Simulation summary

crystal & case & theory & remark & defect formation energy ΔH_D,q (q = +4, E_F = E_V) [eV] & defect formation energy ΔH_D,q (q = +3, E_F = E_V) [eV] & defect formation energy ΔH_D,q (q = +2, E_F = E_V) [eV] & defect formation energy ΔH_D,q (q = +1, E_F = E_V) [eV] & defect formation energy ΔH_D,q (q = 0, E_F = E_V) [eV] & defect formation energy ΔH_D,q (q = -1, E_F = E_V) [eV] \\
\hline
stibnite diantimony trisulfide & N interstitial, in the growth that favours it most, with chemical potentials relative to the elements of -1.03 eV for N & r²SCAN+rVV10 with HSE06 band edges & a lower state may be missing; not checked against measurements & 1.05 & 1.48 & 2.19 & 2.63 & 3.16 & 3.72 \\